According to binary-encounter-Bethe (BEB) theory on Hartree-Fock orbitals with an ωB97M-V threshold, gaseous Si(SiMe3)Cl3 (name: trichloro(trimethylsilyl)silane) (remark: this method missed its lab check) has a peak total electron-impact ionization cross section of 23.1 Å².
According to binary-encounter-Bethe (BEB) theory on G0W0 levels//ωB97X-D3(BJ), gaseous SbH2(NMe2) (name: (dimethylamido)dihydridoantimony) (remark: this method missed its lab check) has a peak total electron-impact ionization cross section of 14.2 Å².
According to binary-encounter-Bethe (BEB) theory on G0W0 levels//ωB97X-D3(BJ), gaseous In(NH2)3 (name: triamidoindium) (remark: this method missed its lab check) has a peak total electron-impact ionization cross section of 13.2 Å².
At the binary-encounter-Bethe (BEB) theory on G0W0 levels//ωB97X-D3(BJ) level, gaseous BH(OH) (name: hydrido(hydroxo)boron) (remark: this method missed its lab check) shows a peak total electron-impact ionization cross section of 4.35 Å².
According to binary-encounter-Bethe (BEB) theory on G0W0 levels//ωB97X-D3(BJ), gaseous Mo(NMe2)2 (name: bis(dimethylamido)molybdenum) (remark: not checked against measurements) has a peak total electron-impact ionization cross section of 24.8 Å² and an electron energy at the peak of the ionization cross section of 70 eV.
According to binary-encounter-Bethe (BEB) theory on G0W0 levels//ωB97X-D3(BJ), gaseous i-C3F7CN (name: heptafluoroisobutyronitrile) (remark: this method missed its lab check) has a peak total electron-impact ionization cross section of 14.8 Å².
According to binary-encounter-Bethe (BEB) theory on Hartree-Fock orbitals with an ωB97M-V threshold, gaseous InH2 (name: indium dihydride) (remark: this method missed its lab check) has a peak total electron-impact ionization cross section of 5.40 Å².
At the binary-encounter-Bethe (BEB) theory on G0W0 levels//ωB97X-D3(BJ) level, gaseous OsS3 (name: osmium trisulfide) (remark: not checked against measurements) shows a peak total electron-impact ionization cross section of 17.0 Å² and an electron energy at the peak of the ionization cross section of 62 eV.
According to binary-encounter-Bethe (BEB) theory on G0W0 levels//ωB97X-D3(BJ), gaseous NiH(acac) (name: (acetylacetonato)hydridonickel) (remark: not checked against measurements) has a peak total electron-impact ionization cross section of 18.7 Å² and an electron energy at the peak of the ionization cross section of 90 eV.
At the binary-encounter-Bethe (BEB) theory on Hartree-Fock orbitals with an ωB97M-V threshold level, gaseous SiEt (name: ethylsilicon) (remark: this method missed its lab check) shows a peak total electron-impact ionization cross section of 9.87 Å².
At the binary-encounter-Bethe (BEB) theory on G0W0 levels//ωB97X-D3(BJ) level, gaseous SnF4 (name: tin tetrafluoride) (remark: this method missed its lab check) shows a peak total electron-impact ionization cross section of 7.44 Å².
According to binary-encounter-Bethe (BEB) theory on G0W0 levels//ωB97X-D3(BJ), gaseous BaH (name: barium monohydride) (remark: this method missed its lab check; too low, as an outer core shell is left out) has a peak total electron-impact ionization cross section of 9.18 Å².